Relaxed structures from a DFT study of Al(Me-amd)Cl adsorbed on Al/Cu-terminated θ-CuAl2(101)

They can include metastable forms and reference structures, such as a clean host or a free molecule. Learned potentials proposed many of the starting structures, and made any amorphous part.

A slab (Al49C4ClCu24H9N2), relaxed in rev-vdW-DF2 with the first 30 atoms held:
89
Lattice="12.0884 0 0 -3.0221 11.6434 0 0 0 22.5" pbc="T T F"
Al 3.979 2.763 6
Al 10.023 2.763 6
Al 0.957 6.644 6
Al 7.001 6.644 6
Al -2.065 10.525 6
Al 3.979 10.525 6
Cu 0 1.254 6.348
Cu 6.044 1.254 6.348
Cu 3.022 5.135 6.348
Cu 9.066 5.135 6.348
Cu 0 9.016 6.348
Cu 6.044 9.016 6.348
Al 0.957 3.626 6.696
Al 7.001 3.626 6.696
Al 3.979 7.507 6.696
Al 10.023 7.507 6.696
Al 0.957 11.388 6.696
Al 7.001 11.388 6.696
Al 2.065 1.235 7.896
Al 8.11 1.235 7.896
Al -0.957 5.116 7.896
Al 5.088 5.116 7.896
Al 2.065 8.997 7.896
Al 8.11 8.997 7.896
Cu 3.022 3.607 8.244
Cu 9.066 3.607 8.244
Cu 0 7.488 8.244
Cu 6.044 7.488 8.244
Cu 3.022 11.369 8.244
Cu 9.066 11.369 8.244
Al 5.065 2.084 8.586
Al 11.125 2.099 8.576
Al 2.052 5.964 8.591
Al 8.08 5.957 8.572
Al -0.985 9.843 8.589
Al 5.074 9.836 8.592
Al 10.041 7.424 9.717
Al 6.995 11.371 9.711
Al 0.979 3.563 9.765
Al 7.01 3.577 9.752
Al 3.996 7.434 9.771
Al 0.961 11.328 9.752
Cu 3.011 2.037 10.146
Cu 9.04 2.062 10.121
Cu -0.006 5.909 10.145
Cu 2.998 9.799 10.139
Cu 6.028 5.907 10.155
Cu 9.035 9.819 10.181
Al 0.967 0.501 10.499
Al 6.989 0.512 10.476
Al 3.995 4.356 10.509
Al 10.032 4.364 10.513
Al 0.991 8.225 10.5
Al 7.016 8.209 10.503
Al 11.081 1.996 11.626
Al -0.974 9.736 11.585
Al 5.04 9.772 11.57
Al 5.023 1.983 11.667
Al 8.065 5.841 11.651
Al 2.023 5.865 11.656
Cu 3.035 0.408 12.032
Cu 9.069 0.465 11.966
Cu 0.028 4.291 12.036
Cu 9.114 8.127 11.95
Cu 3.065 8.188 12.043
Cu 6.07 4.284 12.055
Al -1.354 6.364 12.342
Al 1.654 10.259 12.333
Al 7.667 10.254 12.269
Al 1.654 2.488 12.352
Al 7.678 2.47 12.354
Al 4.665 6.354 12.35
Al 9.615 0.459 14.232
N 7.828 10.467 14.326
H -2.221 10.979 14.257
H 7.411 7.785 14.653
H 9.572 9.31 14.807
H 4.022 9.373 14.948
C 9.199 10.346 14.861
C 6.809 9.794 15.014
N 5.762 10.569 15.133
C 6.947 8.381 15.458
C 4.463 10.131 15.618
H 3.79 10.996 15.645
Cl 10.246 1.877 15.702
H 5.979 7.94 15.727
H 9.232 10.704 15.902
H 7.617 8.321 16.332
H 4.54 9.715 16.634

A slab (Al49C4ClCu24H9N2), relaxed in rev-vdW-DF2 with the first 30 atoms held:
89
Lattice="12.0884 0 0 -3.0221 11.6434 0 0 0 22.5" pbc="T T F"
Al 3.979 2.763 6
Al 10.023 2.763 6
Al 0.957 6.644 6
Al 7.001 6.644 6
Al -2.065 10.525 6
Al 3.979 10.525 6
Cu 0 1.254 6.348
Cu 6.044 1.254 6.348
Cu 3.022 5.135 6.348
Cu 9.066 5.135 6.348
Cu 0 9.016 6.348
Cu 6.044 9.016 6.348
Al 0.957 3.626 6.696
Al 7.001 3.626 6.696
Al 3.979 7.507 6.696
Al 10.023 7.507 6.696
Al 0.957 11.388 6.696
Al 7.001 11.388 6.696
Al 2.065 1.235 7.896
Al 8.11 1.235 7.896
Al -0.957 5.116 7.896
Al 5.088 5.116 7.896
Al 2.065 8.997 7.896
Al 8.11 8.997 7.896
Cu 3.022 3.607 8.244
Cu 9.066 3.607 8.244
Cu 0 7.488 8.244
Cu 6.044 7.488 8.244
Cu 3.022 11.369 8.244
Cu 9.066 11.369 8.244
Al 5.068 2.088 8.585
Al 11.133 2.098 8.59
Al 2.033 5.947 8.584
Al 8.118 5.96 8.622
Al 5.055 9.839 8.593
Al -0.959 9.863 8.585
Al 3.959 7.457 9.728
Al 10.049 7.48 9.719
Al 7.001 11.34 9.744
Al 0.963 3.593 9.834
Al 7.01 3.557 9.76
Al 0.977 11.339 9.761
Cu 9.045 2.038 10.132
Cu 6.047 5.923 10.119
Cu 9.033 9.819 10.119
Cu 3.007 2.051 10.152
Cu 0.034 5.916 10.21
Cu 2.989 9.807 10.161
Al 0.975 0.479 10.466
Al 6.989 0.505 10.513
Al 10.038 4.383 10.518
Al 0.988 8.196 10.504
Al 6.991 8.277 10.483
Al 3.972 4.408 10.554
Al 5.051 2.03 11.63
Al 11.061 1.96 11.621
Al -1.032 9.75 11.627
Al 8.117 5.925 11.7
Al 5.036 9.769 11.652
Al 2.093 5.81 11.804
Cu 3.061 0.407 12.027
Cu 9.066 0.421 12.025
Cu 6.102 4.35 12.032
Cu 9.045 8.218 11.975
Cu 3.044 8.219 12.065
Cu -0.125 4.308 12.194
Al 1.568 2.406 12.306
Al 7.71 2.523 12.342
Al 4.898 6.614 12.256
Al -1.167 6.676 12.264
Al 7.709 10.299 12.341
Al 1.592 10.191 12.353
N 1.708 5.71 13.777
C 0.243 5.463 13.942
N -0.274 6.917 13.933
Al 1.566 7.66 13.966
H 2.579 3.829 14.307
H 3.665 5.236 14.367
C 2.635 4.904 14.575
H -1.473 8.388 14.832
C -1.183 7.345 15.028
H 9.982 6.746 15.053
H 0.285 3.677 15.15
H 10.845 4.558 15.215
C -0.153 4.684 15.178
H 2.448 5.013 15.653
H -0.689 7.301 16.008
Cl 2.035 8.292 15.966
H 0.173 5.178 16.112

A slab (Al49C4ClCu24H9N2), relaxed in rev-vdW-DF2 with the first 30 atoms held:
89
Lattice="12.0884 0 0 -3.0221 11.6434 0 0 0 22.5" pbc="T T F"
Al 3.979 2.763 6
Al 10.023 2.763 6
Al 0.957 6.644 6
Al 7.001 6.644 6
Al -2.065 10.525 6
Al 3.979 10.525 6
Cu 0 1.254 6.348
Cu 6.044 1.254 6.348
Cu 3.022 5.135 6.348
Cu 9.066 5.135 6.348
Cu 0 9.016 6.348
Cu 6.044 9.016 6.348
Al 0.957 3.626 6.696
Al 7.001 3.626 6.696
Al 3.979 7.507 6.696
Al 10.023 7.507 6.696
Al 0.957 11.388 6.696
Al 7.001 11.388 6.696
Al 2.065 1.235 7.896
Al 8.11 1.235 7.896
Al -0.957 5.116 7.896
Al 5.088 5.116 7.896
Al 2.065 8.997 7.896
Al 8.11 8.997 7.896
Cu 3.022 3.607 8.244
Cu 9.066 3.607 8.244
Cu 0 7.488 8.244
Cu 6.044 7.488 8.244
Cu 3.022 11.369 8.244
Cu 9.066 11.369 8.244
Al 5.065 2.081 8.583
Al 11.122 2.091 8.587
Al 2.048 5.947 8.596
Al 8.089 5.963 8.579
Al -0.984 9.847 8.593
Al 5.077 9.851 8.594
Al 7.015 3.557 9.727
Al 3.959 7.457 9.723
Al 7.021 11.346 9.749
Al 0.973 3.565 9.77
Al 10.024 7.46 9.753
Al 0.969 11.33 9.76
Cu 3.014 2.044 10.145
Cu 0.007 5.928 10.14
Cu 2.999 9.811 10.133
Cu 9.06 2.036 10.151
Cu 6.019 5.95 10.168
Cu 9.045 9.803 10.165
Al 7.005 8.286 10.441
Al 0.965 0.498 10.518
Al 7.005 0.496 10.504
Al 10.093 4.345 10.508
Al 3.978 4.409 10.537
Al 0.976 8.253 10.508
Al 8.131 5.857 11.514
Al 5.039 2.006 11.647
Al -0.997 9.753 11.645
Al 5.017 9.761 11.644
Al 11.105 2 11.659
Al 2.092 5.912 11.692
Cu 3.051 0.42 12.035
Cu 9.092 0.421 12.038
Cu 6.081 4.322 11.972
Cu 3.052 8.191 12.012
Cu 0.059 4.331 12.055
Cu 9.062 8.181 12.073
Al 1.689 2.528 12.343
Al 7.686 2.505 12.313
Al -1.249 6.487 12.304
Al 7.681 10.251 12.319
Al 5.035 6.792 12.376
Al 1.669 10.266 12.353
Al 7.797 7.901 14.083
N 5.862 7.196 14.251
H 4.562 8.828 14.561
H 9.518 5.042 14.713
N 7.697 6.05 14.788
C 6.4 6.047 14.873
H 4.553 4.982 15.091
C 4.864 7.915 15.092
H 8.137 4.004 15.157
C 8.575 5.006 15.277
H 3.958 7.312 15.255
H 6.014 4.037 15.508
C 5.549 5.031 15.553
Cl 8.151 8.981 15.926
H 5.314 8.194 16.056
H 8.802 5.18 16.341
H 5.425 5.302 16.615

A slab (Al49C4ClCu24H9N2), relaxed in rev-vdW-DF2 with the first 30 atoms held:
89
Lattice="12.0884 0 0 -3.0221 11.6434 0 0 0 22.5" pbc="T T F"
Al 3.979 2.763 6
Al 10.023 2.763 6
Al 0.957 6.644 6
Al 7.001 6.644 6
Al -2.065 10.525 6
Al 3.979 10.525 6
Cu 0 1.254 6.348
Cu 6.044 1.254 6.348
Cu 3.022 5.135 6.348
Cu 9.066 5.135 6.348
Cu 0 9.016 6.348
Cu 6.044 9.016 6.348
Al 0.957 3.626 6.696
Al 7.001 3.626 6.696
Al 3.979 7.507 6.696
Al 10.023 7.507 6.696
Al 0.957 11.388 6.696
Al 7.001 11.388 6.696
Al 2.065 1.235 7.896
Al 8.11 1.235 7.896
Al -0.957 5.116 7.896
Al 5.088 5.116 7.896
Al 2.065 8.997 7.896
Al 8.11 8.997 7.896
Cu 3.022 3.607 8.244
Cu 9.066 3.607 8.244
Cu 0 7.488 8.244
Cu 6.044 7.488 8.244
Cu 3.022 11.369 8.244
Cu 9.066 11.369 8.244
Al 5.072 2.083 8.59
Al 11.106 2.078 8.574
Al 2.042 5.959 8.59
Al 8.088 5.951 8.587
Al 5.071 9.847 8.591
Al -0.966 9.859 8.573
Al 0.978 3.542 9.723
Al 10.011 7.48 9.707
Al 7.017 3.555 9.768
Al 3.982 7.445 9.756
Al 0.977 11.328 9.759
Al 7.013 11.346 9.752
Cu 3.015 2.03 10.146
Cu 6.016 5.918 10.141
Cu 3.016 9.798 10.142
Cu 9.037 9.822 10.12
Cu 9.052 2.032 10.158
Cu -0.026 5.933 10.171
Al 0.965 0.487 10.505
Al 7.021 0.476 10.507
Al 10.034 4.344 10.52
Al 3.999 4.353 10.507
Al 0.984 8.252 10.499
Al 6.982 8.276 10.47
Al 11.091 1.97 11.646
Al 2.045 5.865 11.613
Al 8.05 5.889 11.583
Al -0.993 9.747 11.586
Al 5.042 1.98 11.653
Al 5.024 9.747 11.682
Cu 3.042 0.403 12.036
Cu 0.059 4.26 11.956
Cu 6.075 4.301 12.037
Cu 3.04 8.174 12.043
Cu 9.066 8.222 11.953
Cu 9.097 0.405 12.052
Al 1.664 2.475 12.346
Al -1.374 6.403 12.287
Al 4.696 6.396 12.345
Al 7.691 10.236 12.349
Al 1.678 10.27 12.326
Al 7.683 2.474 12.351
Al 9.208 7.913 14.25
H 9.77 4.545 14.44
N -1.438 6.451 14.363
H 1.473 7.503 14.646
H -0.592 4.535 14.859
H -0.901 10.588 14.884
C 10.559 5.103 14.966
C -0.615 7.386 15.008
N -1.232 8.537 15.099
C 0.787 7.098 15.417
H 0.969 6.019 15.483
H 0.459 9.716 15.632
C -0.636 9.771 15.574
Cl 7.731 7.517 15.743
H 10.28 5.178 16.028
H 1.039 7.572 16.374
H -1.046 10.015 16.567

A slab (Al49C4ClCu24H9N2), relaxed in rev-vdW-DF2 with the first 30 atoms held:
89
Lattice="12.0884 0 0 -3.0221 11.6434 0 0 0 22.5" pbc="T T F"
Al 3.979 2.763 6
Al 10.023 2.763 6
Al 0.957 6.644 6
Al 7.001 6.644 6
Al -2.065 10.525 6
Al 3.979 10.525 6
Cu 0 1.254 6.348
Cu 6.044 1.254 6.348
Cu 3.022 5.135 6.348
Cu 9.066 5.135 6.348
Cu 0 9.016 6.348
Cu 6.044 9.016 6.348
Al 0.957 3.626 6.696
Al 7.001 3.626 6.696
Al 3.979 7.507 6.696
Al 10.023 7.507 6.696
Al 0.957 11.388 6.696
Al 7.001 11.388 6.696
Al 2.065 1.235 7.896
Al 8.11 1.235 7.896
Al -0.957 5.116 7.896
Al 5.088 5.116 7.896
Al 2.065 8.997 7.896
Al 8.11 8.997 7.896
Cu 3.022 3.607 8.244
Cu 9.066 3.607 8.244
Cu 0 7.488 8.244
Cu 6.044 7.488 8.244
Cu 3.022 11.369 8.244
Cu 9.066 11.369 8.244
Al 5.046 2.058 8.576
Al 11.126 2.093 8.58
Al 2.059 5.976 8.606
Al 8.083 5.962 8.581
Al -0.995 9.836 8.598
Al 5.05 9.846 8.575
Al 7.016 3.532 9.678
Al 0.967 11.317 9.748
Al 6.997 11.329 9.708
Al 0.966 3.581 9.767
Al 3.978 7.517 9.751
Al 9.993 7.457 9.779
Cu 2.991 2.016 10.147
Cu 9.065 2.048 10.116
Cu 6.035 5.926 10.13
Cu 9.032 9.769 10.136
Cu -0.044 5.939 10.152
Cu 3.027 9.809 10.222
Al 0.949 0.478 10.502
Al 7.036 0.472 10.52
Al 4.007 4.29 10.492
Al 10.025 4.389 10.505
Al 0.974 8.246 10.529
Al 6.86 8.36 10.526
Al 11.102 2.032 11.639
Al 2.006 5.847 11.61
Al 8.048 5.853 11.61
Al 5.037 1.915 11.653
Al -1.061 9.714 11.68
Cu 6.094 4.201 11.899
Al 5.025 9.875 11.884
Cu 2.987 0.41 12.04
Cu 9.143 0.487 11.986
Cu 0.001 4.327 12.042
Al 4.693 6.375 12.128
Cu 3.005 8.159 12.134
Cu 8.86 8.187 12.157
Al 7.906 10.505 12.246
Al 1.666 2.537 12.338
Al 7.74 2.505 12.33
Al 1.609 10.3 12.322
Al -1.4 6.45 12.351
N 5.301 6.992 13.808
Al 6.803 8.324 13.76
N 5.082 9.338 13.781
C 4.236 8.105 13.866
H 5.55 11.219 14.577
H 6.151 5.273 14.661
H 3.82 10.818 14.672
C 4.839 10.401 14.772
C 5.347 5.986 14.902
H 4.405 5.419 14.972
H 2.734 7.083 15.032
C 3.33 8.006 15.076
H 2.62 8.843 15.093
Cl 7.628 8.338 15.757
H 4.989 10.045 15.802
H 5.575 6.445 15.873
H 3.895 8.009 16.025
